DFT results

Compound & Symmetry & System & Method & Remark & Result \\
\hline
Zr$_2$Si & I4/mcm & interstitial P & r2SCAN & - & binding energy of an extra phosphorus atom to the host lattice -0.83 eV; volume change on inserting one P atom 20.3 Å^3; change in the cell's net magnetic moment due to a single phosphorus interstitial 0.00 μ_B \\
Pd$_3$Te$_4$ & C2/m & interstitial P & r2SCAN & with one Pd atom pushed out of its site, with the framework broken & binding energy of an extra phosphorus atom to the host lattice -1.59 eV \\
Hf$_3$N & R-3c & interstitial P & r2SCAN & - & binding energy of an extra phosphorus atom to the host lattice 0.82 eV; volume change on inserting one P atom 14.7 Å^3; change in the cell's net magnetic moment due to a single phosphorus interstitial 0.00 μ_B \\
Nb3C & Pmmn & interstitial P & r2SCAN & with one C atom pushed out of its site, with the framework broken & binding energy of an extra phosphorus atom to the host lattice -0.33 eV \\
Ti$_4$N$_3$ & R-3m & interstitial P & r2SCAN & - & binding energy of an extra phosphorus atom to the host lattice -0.10 eV; volume change on inserting one P atom 15.5 Å^3; change in the cell's net magnetic moment due to a single phosphorus interstitial 0.00 μ_B \\
MgCdTe$_2$ & P-4m2 & interstitial P & r2SCAN+rVV10 & - & binding energy of an extra phosphorus atom to the host lattice -2.49 eV; volume change on inserting one P atom 27.0 Å^3; change in the cell's net magnetic moment due to a single phosphorus interstitial 1 μ_B \\
Hf$_8$C$_4$N & R-3m & interstitial P & r2SCAN & - & binding energy of an extra phosphorus atom to the host lattice 2.45 eV; volume change on inserting one P atom 17.4 Å^3; change in the cell's net magnetic moment due to a single phosphorus interstitial 0.00 μ_B \\
Hf3Si & P42/n & interstitial P & r2SCAN & - & binding energy of an extra phosphorus atom to the host lattice 1.64 eV; volume change on inserting one P atom 14.4 Å^3; change in the cell's net magnetic moment due to a single phosphorus interstitial 0.00 μ_B \\
Nb14S5 & Pnma & interstitial P & r2SCAN & - & binding energy of an extra phosphorus atom to the host lattice -0.54 eV; volume change on inserting one P atom 18.0 Å^3; change in the cell's net magnetic moment due to a single phosphorus interstitial 0.00 μ_B \\
ScTi$_2$N & Cmmm & interstitial P & r2SCAN & - & binding energy of an extra phosphorus atom to the host lattice 0.44 eV; volume change on inserting one P atom 19.4 Å^3; change in the cell's net magnetic moment due to a single phosphorus interstitial 0.00 μ_B \\
Sc$_3$Zr$_5$N$_8$ & R-3m & interstitial P & r2SCAN & with one N atom pushed out of its site & binding energy of an extra phosphorus atom to the host lattice -5.50 eV; volume change on inserting one P atom 21.6 Å^3 \\
Ti$_2$SiC MAX phase & - & interstitial P & r2SCAN & sensitive to the k-mesh & binding energy of an extra phosphorus atom to the host lattice -0.83 eV \\